First-principles data

| Compound | Space group | System | Functional | Result |
|---|---|---|---|---|
| Ba2SrAlO | P4/mmm | - | r²SCAN-L | DOS near EF (about ±0.4 eV) 0.680 states/eV per atom |
| Al7N2As5 | Cm | Si substituting for Al (site 4 of 4), 1 in 14 | SCAN+rVV10 | substitution energy 1.14 eV |
| Ba2Zn3In2 | C2/m | neutral Ba vacancy, 28-atom cell, from the pure elements | r²SCAN | defect formation energy 2.66 eV |
| Hf2Ni2Ga (101) surface | P4/mbm | 11.8 Å film | HSE | calculated band-gap energy 0.00 eV |